Simulation summary

* C, sheet, +4% uniaxial strain in its plane, at right angles to a shortest lattice vector: HSE03 calculated energy gap 0.00 eV